According to r2SCAN, W2AmNaO8 in I-4, #82 has an electron density of states mass of 10 m_e, an effective density of conduction states at 300 K of 8.1e+20 per cm³, a distance to the next conduction band of its spin of 1.83 eV, a distance to the conduction bottom of the other spin of 1.89 eV, a hole mass of 42 m_e and a hole density of states mass of 24 m_e. According to r2SCAN, IrZnSr3O6 in C2/c, #15 has an electron density of states mass of 4.5 m_e, an effective density of conduction states at 300 K of 2.4e+20 per cm³, a distance to the next conduction band of its spin of 0.01 eV, a distance to the conduction bottom of the other spin of 2.25 eV, a hole mass of 2.5 m_e and a hole density of states mass of 1.9 m_e. According to r2SCAN, SmCe2Na3S6 in C2/m, #12 has an electron density of states mass of 1.7 m_e, an effective density of conduction states at 300 K of 5.5e+19 per cm³, a distance to the next conduction band of its spin of 0.04 eV, a distance to the conduction bottom of the other spin of 0.13 eV, a hole mass of 47 m_e and a hole density of states mass of 14 m_e. At the r2SCAN level, Ir2TiHfLi2Ge2 in P-4m2, #115 shows an electron density of states mass of 0.86 m_e, an effective density of conduction states at 300 K of 2e+19 per cm³, a distance to the next conduction band of 0.28 eV, a hole mass of 0.68 m_e, a hole density of states mass of 1.2 m_e and an effective density of valence states at 300 K of 3.1e+19 per cm³. At the r²SCAN+rVV10 level, TaOBr2Cl in C2/m, #12 shows an electron density of states mass of 4.8 m_e, an effective density of conduction states at 300 K of 2.6e+20 per cm³, a distance to the next conduction band of 0.00 eV, a hole mass of 2.1 m_e, a hole density of states mass of 5.2 m_e and an effective density of valence states at 300 K of 3e+20 per cm³. According to r²SCAN+U, Eu2Mn(BO3)2 in C2/m has an electron density of states mass of 0.52 m_e, an effective density of conduction states at 300 K of 9.4e+18 per cm³, a distance to the next conduction band of its spin of 0.87 eV, a distance to the conduction bottom of the other spin of 0.62 eV, a hole mass of 12 m_e and a hole density of states mass of 13 m_e. At the r²SCAN+rVV10 level, Bi2HgK2Cs2 in R-3m, #166 shows an electron density of states mass of 0.26 m_e, an effective density of conduction states at 300 K of 3.4e+18 per cm³, a distance to the next conduction band of 1.43 eV, a hole mass of 1.4 m_e, a hole density of states mass of 3.6 m_e and an effective density of valence states at 300 K of 1.7e+20 per cm³. According to r²SCAN+rVV10, CsCdRuCl6 in C2 has an electron density of states mass of 5.5 m_e, an effective density of conduction states at 300 K of 3.2e+20 per cm³, a distance to the next conduction band of its spin of 0.00 eV, a distance to the conduction bottom of the other spin of 1.38 eV, a hole mass of 14 m_e and a hole density of states mass of 8.9 m_e.